Calculated properties

| crystal | space group | case | method | remark | result |
|---|---|---|---|---|---|
| orthorhombic SrPtIn | Pnma | - | r2SCAN-L | doubtful: it includes the strain energy of another functional's geometry | formation energy per atom -0.8 eV/atom |
| tetragonal ScCoC2 (100) surface | P4/nmm | 11.6 Å slab | HISS | doubtful: it includes the strain energy of another functional's geometry | E_surf 2.4 J m⁻² |
| tetragonal Ru5NiAl6 | P4/mmm | point defect Fe_Ru (site 3 of 3), 1/20 substitution | r2SCAN | - | electronic DOS in a window of about ±0.4 eV centered on the Fermi energy 0.571 states/eV per atom; spin polarization near EF -4.03 %; largest atomic spin magnetic moment 2.788 μB |
| monoclinic CdHg2S2Se | C2 | - | HISS | - | computed widest band gap in the vicinity of the Fermi level 2.096 eV; computed highest occupied to lowest unoccupied eigenvalue gap 2.096 eV |
| Ca3Mg2Al7 | - | thin (100)-oriented layer, ~14 Å thick, indexed on the ordered crystal's axes, outermost Al replaced by Ga | LDA | doubtful: a label or description may not fit the structure that was computed | electronic DOS in a window of about ±0.2 eV centered on the Fermi energy 0.447 states/eV per atom |
| BeZn4S5 | I-4m2 | (100) surface, 3.7 Å film | HSE06 | doubtful: it includes the strain energy of another functional's geometry | E_surf 0.4 J m⁻² |
| rhombohedral Hg2Zn5S6Te | R3m | point defect Br_S (site 2 of 6), 1/18 substitution | PBEsol | doubtful: the moment doesn't fit the electron count, so bands are partly filled on this k-mesh | total magnetization of the cell 0.542 μB; largest atomic spin magnetic moment 0.032 μB |
| monoclinic La2AsSe | C2/c | - | AM05 | - | electronic DOS in a window of about ±0.4 eV centered on the Fermi energy 0.425 states/eV per atom |
| tetragonal CuHg2GaTe4 | I-42m | point defect Ni_Cu, 1/4 substitution | WC | - | ΔE_sub 0.6 eV |
| Hf2S3Se | - | free-standing 2D crystal | r2SCAN | - | conduction band minimum below the vacuum level 5.0 eV |
| tetragonal Nb8Sn | I4/mmm | - | r2SCAN+SOC | - | computed Eg 0.0 eV |
| tetragonal Rb2KTcO4 (100) surface | I-4 | 12.7 Å slab | PBEsol | - | conduction band minimum below the vacuum level 2.4 eV |
| 6H-BaRuO3 | P63/mmc | point defect Sn_Ru (site 2 of 2), 1/6 substitution | PBEsol | - | ΔE_sub -1.1 eV |
| In6N3PAs2 | P31m | (10-10) surface, 5.8 Å film | r2SCAN+D4 | - | conduction band minimum below the vacuum level 4.6 eV |
| triclinic YNi3Cu9 | P-1 | point defect Pt_Cu (next to 10 Cu, 3 Ni and 1 Y), 1/18 substitution | HSE06 | - | electronic DOS in a window of about ±0.4 eV centered on the Fermi energy 0.326 states/eV per atom |
| orthorhombic Sc6FeZn5 (001) surface | Immm | 13.7 Å slab | HSE06 | - | workfunction 3.8 eV |